DFT results

compound  space group  theory  result
C34H28CaN2O8P2  C2, monoclinic  r²SCAN+rVV10  nearest neighbours (C–H) 1.08 Å; nearest neighbours (C–N) 1.34 Å; nearest neighbours (C–C) 1.38 Å; nearest neighbours (C–O) 1.38 Å; nearest neighbours (P–O) 1.48 Å; nearest neighbours (Ca–O) 2.26 Å
Mg3Ir2Si  Fd-3m  DFT-r2SCAN  nearest neighbours (Ir–Si) 2.53 Å; nearest neighbours (Mg–Ir) 2.71 Å
Ag2Zn2Ga7  C2/c, monoclinic  DFT-r2SCAN  nearest neighbours (Ga–Ga) 2.54 Å; nearest neighbours (Zn–Ga) 2.60 Å; nearest neighbours (Ag–Zn) 2.63 Å
La3Mn2N6  I4/mmm  DFT-r2SCAN  nearest neighbours (Mn–N) 1.81 Å; nearest neighbours (La–N) 2.53 Å
ordered KI0.375Br0.125Cl0.5  R-3m, rhombohedral  r²SCAN+rVV10  nearest neighbours (K–Cl) 3.15 Å; nearest neighbours (K–Br) 3.34 Å; nearest neighbours (K–I) 3.42 Å
MgPuBr4  P2/m, monoclinic  r²SCAN+rVV10  nearest neighbours (Mg–Br) 2.67 Å; nearest neighbours (Pu–Br) 2.98 Å
Sc4Cu3In  R-3m  DFT-r2SCAN  nearest neighbours (Sc–Cu) 2.68 Å; nearest neighbours (Sc–In) 2.95 Å
CaLa2Ni9  R-3m, rhombohedral  DFT-r2SCAN  nearest neighbours (Ni–Ni) 2.40 Å; nearest neighbours (La–Ni) 2.87 Å; nearest neighbours (Ca–Ni) 2.88 Å
V5W2Cr  I4/mmm, tetragonal  DFT-r2SCAN  nearest neighbours (V–Cr) 2.58 Å; nearest neighbours (V–V) 2.58 Å; nearest neighbours (V–W) 2.63 Å
Li3Al2RhO6  C2/m, monoclinic  DFT-r2SCAN  nearest neighbours (Al–O) 1.92 Å; nearest neighbours (Li–O) 2.04 Å; nearest neighbours (Rh–O) 2.05 Å
Y2RuAu  Fm-3m, cubic  DFT-r2SCAN  nearest neighbours (Y–Au) 3.02 Å; nearest neighbours (Y–Ru) 3.02 Å
BaPb2O2Te  P21/m, monoclinic  r²SCAN+rVV10  nearest neighbours (Pb–O) 2.19 Å; nearest neighbours (Ba–O) 2.64 Å; nearest neighbours (Pb–Te) 3.08 Å
C21H30AgF6Sb  R3, rhombohedral  r²SCAN+rVV10  nearest neighbours (C–H) 1.08 Å; nearest neighbours (Sb–F) 1.89 Å; nearest neighbours (Ag–C) 2.34 Å
ordered HfTa0.5Nb2.5  I4/mmm, tetragonal  DFT-r2SCAN  nearest neighbours (Nb–Nb) 2.83 Å; nearest neighbours (Ta–Nb) 2.83 Å; nearest neighbours (Hf–Nb) 2.99 Å
Rh2IrAu  P4/mmm, tetragonal  DFT-r2SCAN  nearest neighbours (Rh–Ir) 2.66 Å; nearest neighbours (Au–Au) 2.75 Å
RbLiSnSb2  I-4m2, tetragonal  r²SCAN+rVV10  nearest neighbours (Li–Sb) 2.88 Å; nearest neighbours (Sn–Sb) 2.88 Å; nearest neighbours (Rb–Sb) 3.80 Å